First-principles data

| formula | symmetry | system | theory | remark | result |
|---|---|---|---|---|---|
| first transition state in the aqueous cleavage of the Si-N bond of Si(OSiH3)3-NHSiH3 (a cluster model of silicon oxynitride) by HF2⁻ with NH4⁺ | - | 3 further explicit waters, etchant at 1 mol/L, its parts already together, associative path; at this point: Si-F forms and H transfer | B3LYP-D4/C-PCM | - | Si-N distance (bond to the leaving group) 1.703 Å; magnitude of the imaginary frequency 100 cm-1; Si-F distance (forming bond) 2.343 Å; angle between the forming bond and the bond to the leaving group 80 degrees |
| clean rutile TiO$_2$ (110) surface | - | ordered monolayer of the amine C18H39N (R-NH2 → RNH2*, R = octadecyl), molecules packed at 2.61 per nm², 1 to a cell | rev-vdW-DF2 | this kind of calculation missed its lab check; sensitive to the slab's thickness; such tilts were far too large | tilt of the tails from the surface normal 63 degrees |
| adsorbate-free MgO(100) | - | ordered monolayer of the sulfonic acid C4H10O3S (R-SO3H → RSO3* + H*, R = butyl, H* on a surface anion), molecules packed at 3.79 per nm², 1 to a cell | optB88-vdW on rev-vdW-DF2 geometries | not checked against measurements | reaction energy per molecule (from the uncoated surface and the gas, negative if favourable) -2.22 eV |
| an extra Ni atom in amorphous MgAl2O4 | - | charge 0, mean over cells | DFT-r2SCAN | a learned potential made the glass | Bader charge of Ni (at the transition state of migration) -0.06 e; net spin moment (at the transition state of migration) 0.0 μB; distance from Ni to its nearest atom (at the transition state of migration) 1.90 Å; strain energy of the glass (at the transition state of migration) 0.82 eV |
| Mg/V co-doped zinc-blende AlN (8.33% Mg and 4.17% V, as fractions of cation sites) | - | zero stress, one Al$_{42}$Mg$_4$V$_2$N$_{48}$ special quasirandom structure (SQS) | HSE06 on r²SCAN+rVV10 geometries | not checked against measurements | energy relative to the wurtzite phase 96.1 meV per formula unit |
| a-GaZnO (Ga:Zn = 5:1) | - | O atom (bonded to 2 Ga and 1 Zn; 3.76 Å from the defect) at an O vacancy holding two H (charge +2; as one H on metal and a hydroxyl; the missing O was bonded to 3 Ga; nearest metals Ga at 1.8 Å, Ga at 2.0 Å, Ga at 2.2 Å, Ga at 3.1 Å and Zn at 3.6 Å) | HSE06 on r²SCAN geometries | such values missed their lab check; a learned potential made the glass; the sign means little, as η is near 1 | quadrupole coupling C_Q of ¹⁷O -5.52 MHz |
| interstitial B at the coincidence interface of B20 CoSi(001) with N-terminated TiN(111) | - | one solute atom per 1.15 nm², matched at 6:15 surface cells, rotated by 0°, TiN strained by 1.5% and -2.4% | RPBE | the same calculation in r2SCAN missed its lab check; an idealized interface, with no sites tried inside the TiN; the host has moments that may be an artifact; the interface was relaxed in a higher electronic state | Rice-Wang change in the work of separation per solute atom (negative if embrittling) (solute on the CoSi fracture surface) 1.62 eV |
| pristine Cu$_2$O (111) facet | - | surface Cu atom (bonded to O, and to N of the adsorbate; 0.4 Å below the adsorbate-free surface's top heavy atom; one of 2 alike) beside intact adsorbed HfCp(NMe2)3, adsorption density 0.81 nm⁻² | r²SCAN+rVV10 | another termination may be more stable; the surface is metastable, as it has a lower form; partly dissociated, with a bond stretched by over 18% | bond length Cu-O 1.87 Å; bond length Cu-N (to the adsorbate) 1.94 Å |
| CH3 adsorbed on Ir(211) precovered with 8.2 CH3 per nm² | - | 1.09 nm² cell | optB88-vdW//rev-vdW-DF2 | the same calculation in rev-vdW-DF2 missed its lab check on clean surfaces | adsorption energy (negative if bound) -1.40 eV; change in adsorption energy from the clean surface (positive if weaker) 1.20 eV |
| a-InGaO (In:Ga = 1:2) | - | 24 In atoms, quenched sample no. 8, free of defects | r²SCAN with semicore states | such values missed their lab check, which had only other elements; a learned potential made the glass | mean size of the quadrupole coupling C_Q of ¹¹⁵In (over all) 228 MHz; mean size of the quadrupole coupling C_Q of ¹¹⁵In (over the 14 bonded to 5 O) 203 MHz; mean size of the quadrupole coupling C_Q of ¹¹⁵In (over the 9 bonded to 6 O) 259 MHz |
| gas-phase reaction SiH$_2$IN(CH$_3$)$_2$ + HI → SiHI$_2$N(CH$_3$)$_2$ + H$_2$ | - | - | r²SCAN-D4//ωB97X-D3(BJ) | - | reaction enthalpy at 298 K -71.3 kJ/mol |
| a free-standing (0001) film of 6 cation layers cut from wurtzite (P63mc) AlN | - | 2×2 cell, with 1 × (N³⁻ added on the positive face and N³⁻ taken off on the negative face) per 33 Å² cell | LDA on r²SCAN+rVV10 geometries | not checked against measurements; unsure, as the film's gap is nearly or fully closed in r2SCAN+rVV10; the bare film is only metastable | energy change from the bare film (per pair of charges put on the faces, negative if favorable) -1.456 eV |
| monoclinic hafnium(IV) oxide | P2$_1$/c | (C$_{\mathrm{O}}$ + In$_{\mathrm{Hf}}$) complex, charge 0, spin 1/2, on the O site with 3 Hf at a mean 2.08 Å, about C1 symmetry, nucleus: In with 5 O at 2.05 to 2.42 Å and 1 C at 2.10 Å, part of the defect, 2.1 Å from the atom with the most spin | DD-PBE0 on HSE06 geometries | - | quadrupole coupling eQVzz/h of ¹¹⁵In -495 MHz; net spin on the atom (in its Voronoi cell) -0.001 electrons |
| the product complex of the gas-phase ligand exchange HfI4 + Ga(CH3)3 → Hf(CH3)I3 + Ga(CH3)2I | - | singlet | ωB97X-D3(BJ) | - | Hf-I distance (bond that the reaction breaks) 2.86 Å; Hf-I Mayer bond order (bond that the reaction breaks) 0.68; Ga-C distance (bond that the reaction breaks) 4.46 Å; Ga-C Mayer bond order (bond that the reaction breaks) 0.00; Hf-C distance (bond that the reaction forms) 2.16 Å; Hf-C Mayer bond order (bond that the reaction forms) 1.21 |
| ZnO (P63mc) at a doping level of 2.6×10²¹ cm⁻³ (6.25% substitution of Zn by P) | - | neutral dopant superlattice, lattice fixed at the undoped r2SCAN value, C$_s$ site, without SOC | TASK on r²SCAN geometries | the same calculation in HSE06 missed its lab check | optical effective mass along c (undoped host with as many electrons in rigid bands) 0.545 m_e; optical effective mass perpendicular to c (undoped host with as many electrons in rigid bands) 0.567 m_e |
| hydroxylated wurtzite ZnO(0001) with a bridging OH density of 5.6 × 10¹⁴ cm⁻² | - | Zn atom (in HOZn; bonded to O, and to 2 O of the surface) of the adsorbed product of the step O-ZnMe* + H2O → O-Zn(OH)* + CH4 (earlier: ZnMe2 binds at O-H and loses Me as CH4), adsorption density 0.92 nm⁻² | PBEsol ΔSCF on r²SCAN+rVV10 geometries | not checked against measurements; the slab has an unscreened polarization field; the product may have lower forms | core-level Zn 2p3/2 binding-energy shift (relative to Zn bonded to 2 C in gaseous ZnMe2) -3.61 eV |